Formula & Space group & System & Method & Remark & Result & experiment \\
\hline
HfSn2GeP4 & Cm & - & LDA+SOC & - & CBM effective mass 0.57 m_e & - \\
Co2Fe2N & P4/mmm & -1.2% isotropic strain within the (001) plane & DFT (PBE) & - & net spin moment 1.55 μB/atom & - \\
kotoite-type Mg3B2O6 & - & -1.5% isotropic strain within the (010) plane & PET-OMat-S (machine-learned potential) & - & strain energy 4.354 meV atom⁻¹; mean in-plane stress σ∥ (positive = tensile) -4.986 GPa & - \\
YHfRu2 & P4/mmm & - & r2SCAN+rVV10 & - & calculated VBM–CBM gap 0.00 eV & - \\
SnCdSe2 & - & sheet & SCAN & - & CBM effective mass 0.32 m_e & - \\
ordered GaP0.2As0.8 & R3m & - & PET-OMat-S (machine-learned potential) & - & ΔEf -0.34 eV per atom & - \\
LaBiSc2O6 & R32 & - & DFT (PBE) & - & mass per unit volume 6.579 g/cm3; mean nearest-neighbor separation 2.153 Å; a 5.786 Å; c 13.94 Å; average of the 6 shortest interatomic distances from the Sc site 2.108 Å & - \\
Ga2S2Te & I41md & - & MACE-MPA-0+D3(BJ) (machine-learned potential) & - & atomic volume 25.7 Å³ per atom & - \\
Nb7Zr & P2/m & -2.25% isotropic strain within the (100) plane & DFT (PBEsol) & - & atomic volume 17.7 Å³ per atom & - \\
corundum-type Ti2O3 & R-3c & +1% biaxial strain in the (10-10) plane & MACE-MPA-0 (machine-learned potential) & - & strain energy 1.327 meV atom⁻¹; mean in-plane stress σ∥ (positive = tensile) 2.103 GPa & - \\
strontium selenide & Fm-3m & lattice fixed to that of SrTe & DFT (PBEsol) & without LO-TO splitting & highest phonon wavenumber at q = 0 (without LO–TO splitting) 80 1/cm & unstrained SrSe (Fm-3m): zone-centre TO phonon = 141 cm⁻¹ \\
ordered AlSe0.5S0.5 & P3m1 & - & DFT (LDA) & - & atomic volume 22.4 Å³ per atom & - \\
InCsCl4 & P42/nmc & - & PET-OMat-S+D3(BJ) (machine-learned potential) & - & atomic volume 37.8 Å³ per atom & - \\
SiGe2C & P-4m2 & +0.5% uniaxial strain along [100] & PET-MAD-S 1.6 (machine-learned potential) & without LO-TO splitting & highest phonon wavenumber at q = 0 (without LO–TO splitting) 584 1/cm & - \\
magnesium silicon nitride & P3m1 & - & PET-OMAD-S (machine-learned potential) & - & atomic volume 10.9 Å³ per atom & - \\
Sn2HfS5Se & - & 2D sheet, biaxial in-plane strain ε = +1.5% & optB88-vdW & doubtful & ionisation energy 6.91 eV & - \\